Computed values

When francium palladium arsenide (Fr2PdAs2) in No. 63 is calculated with r2SCAN+rVV10, the minimum As–As interatomic distance is 2.40 Å, the shortest Pd–As bond length is 2.51 Å, the shortest Fr–Pd bond length is 3.55 Å and the shortest Fr–As bond length is 3.73 Å.

When BaPdP in P21/c is calculated with r2SCAN+rVV10 shifted to the HSE06 gap, the calculated offset of the absorption onset above the band gap is 0.32 eV, the absorption threshold for vertical transitions at α = 10 μm⁻¹ is 0.94 eV, the direct optical absorption coefficient α at λ = 589 nm is 33 per μm and the ideal solar cell efficiency for a 0.5 μm thick absorber with direct absorption only is 11.7 %.

When titanium platinum carbide (Ti3PtC) in No. 74 is calculated with DFT (r2SCAN), the mean imaginary part of the interband dielectric function from 800 to 2500 nm is 32.

We ran DFT (r2SCAN) on chromium platinum phosphide (CrPt5P) in No. 123 and found that its volume scaling exponent of the magnetic moment is 0.45 and its bulk modulus of elasticity is 231 GPa.